Calculated properties

DFT-r2SCAN predicts that NbAsO4 in Pnna has a mean electron mass of 1.40 electron masses.
r2SCAN+rVV10 gives orthorhombic SiCl$_3$F in Pnma a mean electron mass of 0.61 electron masses.
DFT-r2SCAN predicts that triclinic Pb$_2$HIO$_6$ in P1 has a mean electron mass of 1.10 electron masses.
r2SCAN+U gives Mn2Sc2O7 in Fd-3m a mean electron mass of 0.99 electron masses.
r2SCAN+rVV10 gives Ba3MnUS6 in R-3c a mean electron mass of 27.00 electron masses.
DFT-r2SCAN gives Rb2PbBe2F8 in R-3m a mean electron mass of 1.60 electron masses.
r2SCAN+rVV10 predicts that Eu4OBr6 in P63mc has a mean electron mass of 0.33 electron masses.
r2SCAN+rVV10 predicts that triclinic HfSe$_4$Br$_2$Cl$_4$ in P$\bar{1}$ has a mean electron mass of 6.10 electron masses.
r2SCAN+rVV10 gives monoclinic Na$_2$MgThTe$_4$ in P2/m a mean electron mass of 0.72 electron masses.
DFT-r2SCAN predicts that hexagonal Sc$_2$(HPO$_3$)$_3$ in P6$_3$/m has a mean electron mass of 2.30 electron masses.
DFT-r2SCAN gives monoclinic Tb(SO$_4$)F·H$_2$O in P2$_1$/c a mean electron mass of 2.30 electron masses.
DFT-r2SCAN predicts that double perovskite Ba$_2$LuSbO$_6$ has a mean electron mass of 0.38 electron masses.
r2SCAN+U gives MnCrF5 in C2/c a mean electron mass of 2.30 electron masses.
DFT-r2SCAN predicts that tetragonal Ba$_2$EuO$_3$Br in P4/nmm has a mean electron mass of 7.10 electron masses.
r2SCAN+rVV10 predicts that monoclinic Rb$_3$KTl$_2$Cl$_6$ in C2/m has a mean electron mass of 0.65 electron masses.
r2SCAN+rVV10 gives monoclinic KLiPbO$_2$ in C2/m a mean electron mass of 0.99 electron masses.
r2SCAN+rVV10 predicts that orthorhombic SrIn$_2$S$_4$ (strontium thioindate) in Fddd has a mean electron mass of 0.30 electron masses.
DFT-r2SCAN gives monoclinic Sr$_2$CmNbO$_6$ in P2$_1$/c a mean electron mass of 1.20 electron masses.
DFT-r2SCAN gives Na2CeCu2S4 in C2/m a mean electron mass of 22.00 electron masses.
r2SCAN+rVV10 predicts that rhombohedral Rb$_4$La$_3$YS$_8$ in R$\bar{3}$m has a mean electron mass of 0.73 electron masses.
r2SCAN+rVV10 predicts that triclinic C$_{10}$H$_{12}$O$_8$ in P$\bar{1}$ has a mean electron mass of 8.10 electron masses.
r2SCAN+rVV10 gives K2NaAlSb2 in Ibam a mean electron mass of 0.65 electron masses.
DFT-r2SCAN gives hexagonal Rb$_2$ThSi$_3$O$_9$ in P6$_3$/m a mean electron mass of 0.48 electron masses.
DFT-r2SCAN gives Ba2PuNbO6 in C2/m a mean electron mass of 0.63 electron masses.